First-principles data

SrHfP2 (strontium hafnium phosphide) (space group R-3m), at 1 GPa | WC | DOS within ~0.2 eV of EF: 0.154 states/eV per atom | mean Fermi velocity ⟨vF⟩: 6.023 10⁵ m/s
MnFe2PtGe2 (manganese iron platinum germanide) (space group P3m1) | MACE-MPA-0 (machine-learned potential) | wavenumber of the lowest-lying optical phonon at the Brillouin zone centre (negative if imaginary): 44.36 cm⁻¹